amorphous In-Ga-Zn oxide (In:Ga:Zn = 3:2:1), O atom (of a hydroxyl; neighbours In at 2.16 Å (which has 6 O), In at 2.30 Å (5 O), In at 2.37 Å (6 O); H at 0.979 Å; 0.98 Å from the defect) at interstitial H (charge +1; as a hydroxyl; nearest metals In at 2.5 Å, In at 2.5 Å, In at 2.6 Å, In at 3.1 Å and Ga at 3.3 Å), 1 eV broadening, energy scale calibrated to ZnO's measured peak / r2SCAN with a full core hole (remark: such values missed their lab check; a learned potential made the glass) / oxygen K-edge photoabsorption onset (defined by σ reaching 0.25 Mb) 533.27 eV / spectral centroid Ec of the oxygen K-edge absorption in the range 528 to 548 eV 539.23 eV / O K-edge XANES peak energy (peak 1 of 2) 536.7 eV / O K-edge absorption peak energy (2nd of 2 peaks) 539.5 eV
beta-Si3N4 (10-10) (clean surface), surface Si atom (bonded to 3 N, and to Cl of the adsorbate; 0.2 Å above the adsorbate-free surface's top heavy atom) beside intact adsorbed SiCl4, areal coverage of 0.76 per square nanometer / r2SCAN on r2SCAN+rVV10 geometries (remark: at best metastable, as a reacted form is lower) / ground-state partial charge on Si from Bader analysis 3.01 e / Bader atomic charge q(Si) in the core-hole final state, hole charge counted 2.87 e
amorphous In-Ga oxide (In:Ga = 1:5), O atom (bonded to 1 In and 2 Ga; 2.67 Å from the defect) at an O vacancy holding one H (charge +1; as H on metal; the missing O was bonded to 3 Ga; nearest metals Ga at 1.8 Å, Ga at 1.9 Å, Ga at 2.2 Å, Ga at 3.6 Å and Ga at 3.8 Å) / r²SCAN (remark: such values missed their lab check; a learned potential made the glass) / NQCC C_Q for ¹⁷O -5.65 MHz / quadrupole asymmetry parameter η 0.72
pristine Ir(111), ordered monolayer of the carboxylic acid C13H10O2 (R-COOH → RCOO* + ½ H2, R = biphenyl-4-yl), grafting density 3.93 molecules/nm², 2 per simulation cell / rev-vdW-DF2 (remark: this kind of calculation missed its lab check; such changes were mostly too negative) / coating-induced work function change -2.23 eV